First-principles data

With rVV10, we obtain for VMo3S2Se6 (space group P3m1) a net magnetic moment of 0.08 μB per atom.
With OFR2, we obtain for hexagonal Au5Hf (space group P-62m, #189) a formation energy of -0.32 eV per atom.
Calculations on orthorhombic NbTaHf2Ge2 (space group Immm, #71) (+1.5% shear, axes [001] and [010]) with BEEF-vdW yield a density of states within about 0.2 eV of the Fermi level of 0.461 states/eV per atom, an energy relative to the unstrained cell of 0.980 meV/atom and a shear stress of 1.123 GPa.
With r²SCAN+D3(BJ), we obtain for orthorhombic Au2GeTe3 (space group Cmc2_1, #36) (remark: doubtful: the cells may differ in a second way, such as a distortion that only some of them made, so their differences needn't come from the stated change) a volume of 29.9 Å³ per atom.
Calculations on Sb2AlP2As (space group P-3m1) with PET-OMat-S (machine-learned potential) yield a formation energy of 0.00 eV per atom.
With LDA, we obtain for L12 titanium trialuminide (space group Pm-3m, #221) (+1% strain along the [110] axis, no transverse cell relaxation) a lowest optical phonon at the zone centre (negative if imaginary) of 260.4 cm⁻¹.
Calculations on SrCa3S4 (space group P4/mmm) (+1.5% uniaxial strain along [110]) with r²SCAN+D3(BJ) yield a lowest optical phonon at the zone centre (negative if imaginary) of 74.49 cm⁻¹, a mean electronic relative permittivity of 4.516 and a long-wavelength refractive index (mean over directions) of 2.125.
With EAM (force field), we obtain for orthorhombic Pd5Ti (space group Cmmm, #65) (remark: without LO-TO splitting) a highest zone-center phonon frequency of 250 cm⁻¹.
With TASK, we obtain for Si (space group P21/m) (at 6 GPa) a calculated smallest direct gap of 0.571 eV. Measurements on Si (diamond, Fd-3m) at ambient pressure find a smallest direct gap of 3.4 eV (approximate).
Calculations on rhombohedral Cd5S4Se (space group R3m, #160) (under 6 GPa) with HSE (remark: without LO-TO splitting) yield a highest zone-center phonon frequency of 329 cm⁻¹.
With r²SCAN, we obtain for tetragonal Al2Ag3TaTi4 (space group P4mm, #99) a volume of 16.6 Å³ per atom.
Calculations on tetragonal Zn2NiSc3 (space group P4/mmm, #123) with optB88-vdW yield a formation energy of -0.46 eV per atom.
With PET-OMat-S+D3(BJ) (machine-learned potential), we obtain for tetragonal GaInLi2Se4 (space group I-4, #82) (remark: without LO-TO splitting) a highest zone-center phonon frequency of 383 cm⁻¹.
With HSE06+D3(BJ), we obtain for monoclinic Sn2TiSe6 (space group C2/m, #12) (cell parameters taken from ZrSn2Se6) a calculated smallest direct gap of 0.758 eV.
Calculations on gamma′-Co3Ta (+0.75% biaxial strain parallel to (001)) with r²SCAN yield a density of states within about 0.2 eV of the Fermi level of 0.700 states/eV per atom, a mean Fermi velocity of 2.962 10⁵ m/s, an energy relative to the unstrained cell of 1.797 meV/atom and a mean in-plane stress, positive in tension of 3.188 GPa.
With GGA-PBEsol, we obtain for orthorhombic Hg2ZnCdSTe3 (space group Amm2, #38) (-1.6% biaxial strain parallel to (001)) an energy relative to the unstrained cell of 2.334 meV/atom and a mean in-plane stress, positive in tension of -0.781 GPa.
Calculations on LiNbO3-type ZnTiO3 (space group R3c) (-1.6% uniaxial strain along [1-100]) with r²SCAN yield a volume of 10.2 Å³ per atom.
With GGA-PBEsol, we obtain for tetragonal Cs4FrHBr4 (space group I4/m, #87) a shear modulus (Hill average) of 5.70 GPa, a Young's modulus (Hill average) of 14.56 GPa, an elastic constant C11 of 23.35 GPa, an elastic constant C12 of 5.92 GPa, an elastic constant C13 of 2.83 GPa and an elastic constant C33 of 28.33 GPa.
Calculations on ScAl5N6 (space group P31m) with GGA-PBEsol (remark: without LO-TO splitting) yield a highest zone-center phonon frequency of 747 cm⁻¹.
Calculations on tetragonal CdLi2SiSe4 (space group I-4, #82) with r²SCAN50 yield a calculated band gap of 6.08 eV.
With HISS, we obtain for trigonal Cu2Cd2Ca3As4 (space group P-3m1, #164) (-2.25% biaxial strain parallel to (11-20)) a volume of 21.1 Å³ per atom.
With GGA-PBEsol, we obtain for SnHfSi2O8 (space group C2/m) a static dielectric constant of 17.0.
With rev-vdW-DF2, we obtain for monoclinic Ga3AlSr2S4Se4 (space group Pm, #6) (remark: doubtful: it includes the strain energy of another functional's geometry) a formation energy of -1.22 eV per atom.
With r²SCAN+rVV10, we obtain for orthorhombic Zn3BeSe3Te (space group Pmm2, #25) (remark: doubtful: it includes the strain energy of another functional's geometry) a formation energy of -0.73 eV per atom.